Calculated properties

TM gives LaY3Ag2 (space group P4/mmm) a mean density of states in a window of roughly ±0.4 eV centred on E_F of 1.116 states/eV per atom. r2SCAN predicts that FeMn4 (space group I4/m) (at 12 GPa) has a mean density of states in a window of roughly ±0.4 eV centred on E_F of 0.840 states/eV per atom and a largest on-site spin moment of 2.103 Bohr magnetons. r2SCAN predicts that CGe2Pb2Si3 (space group C2) has a mean density of states in a window of roughly ±0.4 eV centred on E_F of 0.084 states/eV per atom, a highest zone-center phonon frequency of the computed cell of 771.7 1/cm and a ΔE_mix vs. I-42m CGe2Si5 and I-42m CGe2Pb5 of 84.52 meV atom⁻¹. HSE06 predicts that Zr4S2Se5Te (space group P3m1) (keeping the Sn4S2Se5Te lattice) has a mean density of states in a window of roughly ±0.4 eV centred on E_F of 0.147 states/eV per atom. WC gives SrCu3Ag2 (space group Imm2) a mean density of states in a window of roughly ±0.4 eV centred on E_F of 0.417 states/eV per atom, a highest zone-center phonon frequency of the computed cell of 279.8 1/cm and a ΔE_mix vs. F-43m SrAg5 and F-43m SrCu5 of 79.28 meV atom⁻¹. HSE06 predicts that Ta3B4 (space group Immm) has a mean density of states in a window of roughly ±0.4 eV centred on E_F of 0.230 states/eV per atom. HSE06 predicts that Si3Sb4 (space group P63/m) (remark: doubtful) has a mean density of states in a window of roughly ±0.4 eV centred on E_F of 0.226 states/eV per atom. LDA predicts that Y4Ti4Ga3Ge (space group I4mm) has a mean density of states in a window of roughly ±0.4 eV centred on E_F of 1.288 states/eV per atom and a largest on-site spin moment of 0.000 Bohr magnetons. WC gives Ti2CoS3 (space group P6322) (remark: not the ground state) a mean density of states in a window of roughly ±0.4 eV centred on E_F of 1.006 states/eV per atom, a spin polarization near E_F of -10.31 % and a largest on-site spin moment of 1.620 Bohr magnetons. LDA gives Ta2Mo2Se5Te3 (space group P3m1) a mean density of states in a window of roughly ±0.4 eV centred on E_F of 0.425 states/eV per atom and a largest on-site spin moment of 0.000 Bohr magnetons. rMS-RPBEl gives MgAgSe2O6 (space group C2/m) a mean density of states in a window of roughly ±0.4 eV centred on E_F of 0.206 states/eV per atom. rev-vdW-DF2 gives ScAu (space group P4/nmm) a mean density of states in a window of roughly ±0.4 eV centred on E_F of 0.959 states/eV per atom. WC gives AuAgIn4 (space group P4/mmm) a mean density of states in a window of roughly ±0.4 eV centred on E_F of 0.341 states/eV per atom. N12 predicts that Mo2Ru (space group Fd-3m) has a mean density of states in a window of roughly ±0.4 eV centred on E_F of 0.764 states/eV per atom and a highest zone-center phonon frequency of the computed cell of 377.4 1/cm. HSEsol predicts that AlB2 (space group P6/mmm) has a mean density of states in a window of roughly ±0.4 eV centred on E_F of 0.110 states/eV per atom. PBEsol gives Zn4In3HgAl4 (space group I4mm) (remark: doubtful) a mean density of states in a window of roughly ±0.4 eV centred on E_F of 0.317 states/eV per atom. r2SCAN+rVV10 predicts that VMn2Zn (space group P4/mmm) (remark: doubtful) has a mean density of states in a window of roughly ±0.4 eV centred on E_F of 0.460 states/eV per atom, a spin polarization near E_F of -0.43 % and a largest on-site spin moment of 3.485 Bohr magnetons. LDA gives YSc3Al4Ge4 (space group Cm) a mean density of states in a window of roughly ±0.4 eV centred on E_F of 0.349 states/eV per atom. r2SCAN predicts that CaTaO3 (space group P4/mbm) has a mean density of states in a window of roughly ±0.4 eV centred on E_F of 0.256 states/eV per atom. HISS predicts that Mg6Ga3Si2Ge (space group C2) (-0.8% (001) biaxial strain) has a mean density of states in a window of roughly ±0.4 eV centred on E_F of 0.151 states/eV per atom, an E_strain of 1.165 meV atom⁻¹ and a mean in-plane stress σ_∥ (positive = tensile) of -1.234 GPa. PBEsol gives In4PN2Sb (space group Pm) a mean density of states in a window of roughly ±0.4 eV centred on E_F of 0.173 states/eV per atom, a Voigt–Reuss–Hill shear modulus of 26.22 GPa, a Young's modulus (Voigt–Reuss–Hill average) of 70.54 GPa, a highest zone-center phonon frequency of the computed cell of 488.6 1/cm, a ΔE_mix vs. Pmm2 In4N3Sb and Pmm2 In4P3Sb of 28.11 meV atom⁻¹ and a VRH Poisson's ratio of 0.345. r2SCAN+D3(BJ) gives TaNbPt2S6Se2 (space group Cm) (-4.5% (001) biaxial strain) a mean density of states in a window of roughly ±0.4 eV centred on E_F of 0.342 states/eV per atom, an E_strain of 29.48 meV atom⁻¹ and a mean in-plane stress σ_∥ (positive = tensile) of -5.816 GPa. LDA gives Cd2SnSe2Te (space group C2/m) a mean density of states in a window of roughly ±0.4 eV centred on E_F of 0.189 states/eV per atom. r2SCAN predicts that PdCuIn2 (space group P-3m1) has a mean density of states in a window of roughly ±0.4 eV centred on E_F of 0.408 states/eV per atom and a highest zone-center phonon frequency of the computed cell of 219.6 1/cm. BEEF-vdW predicts that Sr2MoWO6 (space group P-1) has a mean density of states in a window of roughly ±0.4 eV centred on E_F of 0.402 states/eV per atom. optB88-vdW gives Zr3Ir6FeCo2 (space group C2/m) (remark: not the ground state) a mean density of states in a window of roughly ±0.4 eV centred on E_F of 0.955 states/eV per atom, a spin polarization near E_F of -12.20 % and a largest on-site spin moment of 1.839 Bohr magnetons. LDA predicts that ReTiMo2Te8 (space group Pmm2) has a mean density of states in a window of roughly ±0.4 eV centred on E_F of 0.591 states/eV per atom and a largest on-site spin moment of 0.000 Bohr magnetons. r2SCAN gives CuZn3Te4 (space group P-43m) a mean density of states in a window of roughly ±0.4 eV centred on E_F of 0.445 states/eV per atom, a Voigt–Reuss–Hill shear modulus of 17.27 GPa, a Young's modulus (Voigt–Reuss–Hill average) of 46.63 GPa, a highest zone-center phonon frequency of the computed cell of 181.4 1/cm, a VRH Poisson's ratio of 0.350 and a v_L (polycrystal) of 3.590 km s⁻¹. r2SCAN+rVV10 predicts that TaSeS (space group P2/m) (keeping the PtSeS lattice) has a mean density of states in a window of roughly ±0.4 eV centred on E_F of 0.601 states/eV per atom. GAM gives In2NAs (space group P3m1) a mean density of states in a window of roughly ±0.4 eV centred on E_F of 0.140 states/eV per atom. TM gives La4Pd3O8 (space group I4/mmm) a mean density of states in a window of roughly ±0.4 eV centred on E_F of 0.157 states/eV per atom. HSE06 gives CuO (space group P3m1) (remark: doubtful: a missing or small moment may come from starting with too little spin, or none) a mean density of states in a window of roughly ±0.4 eV centred on E_F of 0.751 states/eV per atom.